Crystal & Symmetry & System & Theory & Remark & ΔE$_{f}$ [eV] \\
\hline
GaInLi$_{2}$Se$_{4}$ & I$\bar{4}$ & neutral Ga$_{Li}$ center (site 1 of 2), 40-atom supercell, elemental reference states & AM05 & doubtful: it includes the strain energy of another functional's geometry & 2.74 \\
RhLa$_{8}$Ge$_{5}$ & I$\bar{4}$ & neutral Rh$_{La}$ center (9-fold site), 28-atom supercell, elemental reference states & TM & doubtful: it includes the strain energy of another functional's geometry & 1.99 \\
ZnTe$_{2}$V$_{2}$O$_{10}$ & P$\bar{1}$ & neutral v$_{Te}$ center, 30-atom supercell, elemental reference states & DFT-HSE06 & doubtful: it includes the strain energy of another functional's geometry & 5.96 \\
Al4PAsSb2 & I-4 & neutral Al vacancy, 40-atom cell, from the pure elements & r2SCAN+D3(BJ) & - & 3.78 \\
GeSi$_{3}$C$_{3}$Sn & P3m1 & neutral Si$_{Ge}$ center (site 1 of 2), 48-atom supercell, elemental reference states & SevenNet-l3i5 (machine-learned potential) & doubtful: it relaxed to a cell whose proportions differ from the given one's by over 8% & 0.02 \\
Co$_{7}$Ge$_{2}$Si$_{2}$ & P3m1 & neutral V$_{Co}$ center (site 2 of 7), 33-atom supercell, elemental reference states & DFT-r2SCAN & doubtful: it includes the strain energy of another functional's geometry & -0.30 \\
VCu$_{2}$AgSe$_{4}$ & P$\bar{4}$2m & neutral Ag$_{Cu}$ center, 32-atom supercell, elemental reference states & optB88-vdW & doubtful: it includes the strain energy of another functional's geometry & 0.66 \\
B2 GaRh & - & neutral V$_{Rh}$ center, supercell of 32 atoms, under rhodium-rich conditions & DFT-PBEsol & - & 1.25 \\
Si$_{13}$C & Imm2 & neutral V$_{Si}$ center (site 4 of 7), supercell of 28 atoms, under carbon-rich conditions & DFT-HSE06 & doubtful: it includes the strain energy of another functional's geometry & 3.92 \\
Ir3B2 & Fdd2 & neutral B vacancy, 30-atom cell, Ir-rich & r2SCAN+SOC & doubtful: it includes the strain energy of another functional's geometry & 1.38 \\
Rh$_{2}$IrTa$_{3}$ & P4/mmm & neutral V$_{Ta}$ center (next to 4 Ir, 4 Rh and 4 Ta), 24-atom supercell, elemental reference states & DFT-PBEsol & - & 2.62 \\
Al$_{2}$Ir$_{2}$Mn$_{2}$VTa & P$\bar{4}$m2 & neutral Al$_{Mn}$ center, 32-atom supercell, elemental reference states & SCAN & doubtful: it includes the strain energy of another functional's geometry & 1.17 \\
V$_{2}$LaSi$_{2}$C & P4/mmm & neutral Si$_{i}$ center, 24-atom supercell, elemental reference states & MACE-MPA-0 (machine-learned potential) & - & 3.53 \\
In3GaAl4N8 & P3m1 & neutral Al vacancy (site 2 of 4), 48-atom cell, from the pure elements & DFT-r2SCAN & - & 8.62 \\
Sr$_{2}$GeO$_{4}$ (strontium orthogermanate) & I4/mmm & neutral V$_{O}$ center (next to 2 Ge), 35-atom supercell, elemental reference states & SevenNet-0 (machine-learned potential) & - & 4.38 \\
SnSc$_{2}$Mg & P4/mmm & neutral Mg$_{Sc}$ center, 32-atom supercell, elemental reference states & DFT-HSE06 & doubtful: it includes the strain energy of another functional's geometry & 0.32 \\
PdIr$_{2}$Y$_{3}$ & Cmmm & neutral Pd$_{Y}$ center (8-fold site), 24-atom supercell, elemental reference states & r2SCAN+SOC & - & 1.77 \\
SnVW$_{2}$S$_{8}$ & Imm2 & neutral antisite vanadium on the W sublattice, 24-atom supercell, elemental reference states & vdW-DF-cx & doubtful: it includes the strain energy of another functional's geometry & -0.29 \\
Zn$_{5}$Mg$_{3}$S$_{5}$Te$_{3}$ & P3m1 & neutral V$_{Zn}$ center (site 3 of 5), 48-atom supercell, elemental reference states & SevenNet-0 (machine-learned potential) & - & 2.94 \\
Ti$_{3}$Zr$_{2}$N$_{5}$ & Immm & neutral B$_{i}$ center, 50-atom supercell, elemental reference states & DFT-PBEsol & - & 3.98 \\
In$_{2}$Ag$_{2}$Au$_{7}$ & C2/m & neutral V$_{Au}$ center (11-fold site), 33-atom supercell, elemental reference states & DFT-r2SCAN & - & 0.51 \\
Al$_{2}$Ga$_{5}$As$_{2}$Sb$_{5}$ & P1 & neutral V$_{Ga}$ center (site 2 of 5), 28-atom supercell, elemental reference states & vdW-DF-C09 & doubtful: it includes the strain energy of another functional's geometry & 2.29 \\
Ga5AlAs3Sb3 & Pm & neutral Ga vacancy (site 2 of 5), 24-atom cell, from the pure elements & DFT (LDA) & doubtful: it includes the strain energy of another functional's geometry & 2.23 \\
Y$_{6}$Ge$_{3}$Se$_{2}$Te & C2/m & neutral V$_{Se}$ center, 36-atom supercell, elemental reference states & r2SCAN+D3(BJ)-ATM & doubtful: it includes the strain energy of another functional's geometry & 5.12 \\
Sn$_{4}$S$_{6}$SeTe & P3m1 & neutral V$_{S}$ center (site 5 of 6), 36-atom supercell, elemental reference states & DFT (LDA) & doubtful: it includes the strain energy of another functional's geometry & 1.56 \\
CoFeTaTi & F$\bar{4}$3m & neutral Ta$_{Co}$ center, 32-atom supercell, elemental reference states & DFT-r2SCAN & - & 1.57 \\
AlGaZr$_{6}$ & P$\bar{6}$m2 & neutral V$_{Zr}$ center (site 2 of 2), 24-atom supercell, elemental reference states & rev-vdW-DF2 & doubtful: it includes the strain energy of another functional's geometry & 1.87 \\
Nb$_{8}$AsP$_{7}$ & Cmm2 & neutral As$_{Nb}$ center (site 2 of 5), 32-atom supercell, elemental reference states & DFT-PBEsol & - & 4.57 \\
Al$_{4}$Co$_{3}$Rh & P4/mmm & neutral H$_{i}$ center, 32-atom supercell, elemental reference states & SOGGA11 & doubtful: it includes the strain energy of another functional's geometry & 0.99 \\
Al$_{4}$Ga$_{3}$AgCa$_{2}$ & P$\bar{4}$m2 & neutral Ag$_{Ca}$ center, 30-atom supercell, elemental reference states & DFT-r2SCAN & - & 2.59 \\
ZnIrMg & C2/m & neutral Mg$_{Zn}$ center, 36-atom supercell, elemental reference states & PET-OMAD-S (machine-learned potential) & - & 0.47 \\
Al$_{5}$W$_{2}$ & P4/mbm & neutral V$_{W}$ center, supercell of 42 atoms, under tungsten-rich conditions & DFT-PBEsol & - & 1.21 \\